Computed values

We ran rVV10 on TeSe$_2$ (C2) (remark: doubtful: it relaxed to a cell whose proportions differ from the given one's by over 8%) and found that its lowest q = 0 optical phonon frequency ν$_{opt}$ (minus sign if imaginary) is 100.1 cm^-1.